According to r²SCAN, a Zn atom (bonded to 4 O; 3.55 Å from the defect) at an O vacancy (charge +2; the missing O was bonded to 1 In and 3 Zn; nearest metals Zn at 2.5 Å, In at 2.8 Å, Zn at 2.9 Å, Zn at 3.0 Å and Zn at 3.1 Å) in amorphous In-Zn oxide (In:Zn = 1:2) (remark: such values missed their lab check; a learned potential made the glass; the sign means little, as η is near 1) has a quadrupole coupling C_Q of ⁶⁷Zn of 17.1 MHz and a field-gradient asymmetry η of 0.96. At the rev-vdW-DF2 level, the reaction Mo((CH3)3CN)2Cl2(g) + 3/2 CH3OH(g) → Mo(s) + 2 CH3C(CH3)NH(g) + 3/2 CO(g) + 2 CH4(g) + 2 HCl(g) (remark: this method missed its lab check, putting depositions too far uphill) shows an electronic reaction energy of 3.29 eV, a reaction free energy with each gas at 1 bar (200 °C) of -0.76 eV, a reaction free energy with each gas at 1 bar (300 °C) of -1.50 eV and a reaction free energy with each gas at 1 bar (400 °C) of -2.22 eV.